Within PBEsol, Si: silicon with 1 As and 1 B added, and 3 Si removed, structure 8d7556 is found to have an energy relative to the starting structure of -0.31 eV.
Within PBEsol, HfO2: the (−111) surface of monoclinic HfO2 with 2 F and 1 H added, structure a11802 is found to have an energy relative to the starting structure of -0.47 eV.